WMo<sub>2</sub>Cr(110) slab in P4/mmm, film 4.3 angstroms in thickness | HSE06 (remark: doubtful: it includes the strain energy of another functional's geometry) | surface energy per unit area 3.25 J/m2
CdHg<sub>2</sub>ZnTe<sub>4</sub> in P-42m, boron on the zinc site, sublattice concentration 1/4 | HSE06 (remark: doubtful: it includes the strain energy of another functional's geometry) | energy of substitution 3.39 eV
CaAuCuGe<sub>2</sub>(100) slab in I-4m2, film 10.6 angstroms in thickness | HSE03 | average DOS within approximately ±0.2 eV of the Fermi level 0.382 states/eV per atom
Be<sub>2</sub>SSe in I-42d | PBEsol | theoretical maximum bandgap in the neighbourhood of the Fermi energy 2.599 eV | theoretical highest occupied to lowest unoccupied eigenvalue gap 2.599 eV
Hf<sub>6</sub>MnVN<sub>2</sub> in Amm2 | r²SCAN | net spin moment 0.57 Bohr magnetons per atom
CaPd4Bi2 in P42/mnm, (100) surface, 12.0 Å film | PBEsol | average DOS within approximately ±0.2 eV of the Fermi level 0.602 states/eV per atom
epsilon-W<sub>2</sub>C | MACE-MPA-0 (machine-learned potential) | heat of formation -0.08 eV/atom [experiment: W2C (hexagonal): formation enthalpy = -26.4 kJ/mol (298 K)]
SrMgZn in P4/nmm | PBEsol+D3(BJ) (remark: doubtful: it includes the strain energy of another functional's geometry) | heat of formation -0.12 eV/atom